a free-standing (001) film of 6 cation layers cut from antipolar orthorhombic (Pbca) HfO2, indexed on a 10.0 × 5.2 × 5.0 Å cell, with 2 H2O taken up on each face per 52 Å² cell; r2SCAN on r2SCAN+rVV10 geometries (remark: the same calculation in r2SCAN+rVV10 missed its lab check; the bare film is only metastable); ΔE<sub>ads</sub> per H<sub>2</sub>O vs. the bare slab (exothermic if negative): -1.849 eV
free-standing (010) slab of antipolar orthorhombic (Pbca) ZrO<sub>2</sub> with 6 cation layers, indexed on a 10.1 × 5.3 × 5.1 Å cell, with 2 × (O replaced by 2 F) on each face per 51 Å² cell; PBEsol on r2SCAN+rVV10 geometries (remark: not checked against measurements; the bare film is only metastable); ΔE<sub>rxn</sub> per O exchanged for 2 F (clean-slab reference, HF consumed, H<sub>2</sub>O formed, negative if favored): -2.599 eV